First-principles data

trigonal In2AlP2As in P3m1, Cd(In) (site 1 of 4), 1 out of 16 / PBEsol (remark: doubtful: the moment doesn't fit the electron count, so bands are partly filled on this k-mesh) / computed widest band gap in the vicinity of the Fermi level 0.405 eV / computed energy gap between occupied and unoccupied states 0.000 eV
O3-LiMoO2, V(Li)^{0}, supercell size: 28 atoms / r2SCAN+SOC (remark: doubtful: a reported test of magnetic order or of stability may not show what is said of it) / near-Fermi-level density of states (DOS, window half-width ≈ 0.4 eV) 0.335 states/eV per atom